Computed values

formula  symmetry  functional  result
Ca-Ni-Ga compound CaNi6Ga6  Immm  r2SCAN meta-GGA  mean net atomic charge of Ca from Bader analysis 1.31 e; mean net atomic charge of Ni from Bader analysis -0.36 e; mean net atomic charge of Ga from Bader analysis 0.15 e
zirconium tantalum boride ZrTa3B4  Pmm2  r2SCAN meta-GGA  mean net atomic charge of Zr from Bader analysis 1.48 e; mean net atomic charge of Ta from Bader analysis 1.05 e; mean net atomic charge of B from Bader analysis -1.16 e
La-Ag-In compound La6AgIn3  P21/m  r2SCAN meta-GGA  mean net atomic charge of La from Bader analysis 0.93 e; mean net atomic charge of Ag from Bader analysis -1.52 e; mean net atomic charge of In from Bader analysis -1.36 e
Mo3N2Cl11  Pca21  r2SCAN+U+rVV10  mean net atomic charge of Mo from Bader analysis 2.22 e; mean net atomic charge of N from Bader analysis -0.86 e; mean net atomic charge of Cl from Bader analysis -0.45 e